Computed values

* AgIn3As2S2 (P-4m2): a fit to the RPA's screening (on r2SCAN's bands) inverse screening length μ 1.17 Å⁻¹
* ordered Cu3Ta0.5Nb0.5Se4 (F-43m): a fit to the RPA's screening (on r2SCAN's bands) inverse screening length μ 1.25 Å⁻¹
* Ti3MgLa2Ca2O12 (P1): a fit to the RPA's screening (on r2SCAN's bands) inverse screening length μ 1.44 Å⁻¹
* Au2SiTeS2 (Fmmm): a fit to the RPA's screening (on r2SCAN's bands) inverse screening length μ 1.13 Å⁻¹
* MoSb2O6 (P-1): a fit to the RPA's screening (on r2SCAN's bands) inverse screening length μ 1.31 Å⁻¹
* sinhalite (AlMgBO4): a fit to the RPA's screening (on r2SCAN's bands) inverse screening length μ 1.50 Å⁻¹
* Rh2O3 (R-3c): a fit to the RPA's screening (on r2SCAN's bands) inverse screening length μ 1.50 Å⁻¹
* In4(P2S6)3 (P21/c): a fit to the RPA's screening (on r2SCAN's bands) inverse screening length μ 1.25 Å⁻¹
* Zn2CaSe3 (Cc): a fit to the RPA's screening (on r2SCAN's bands) inverse screening length μ 1.19 Å⁻¹
* Cu3TaSe3S (R3m): a fit to the RPA's screening (on r2SCAN's bands) inverse screening length μ 1.25 Å⁻¹
* In2ZnCu2S5 (C2221): a fit to the RPA's screening (on r2SCAN's bands) inverse screening length μ 1.25 Å⁻¹
* Ga11Si36C36SbN12 (Cm): a fit to the RPA's screening (on r2SCAN's bands) inverse screening length μ 1.41 Å⁻¹